DFT results

Within r²SCAN, cubic PuCdRb2O6 (space group Fm-3m) is found to have a ΔE_f of -1.91 eV per atom.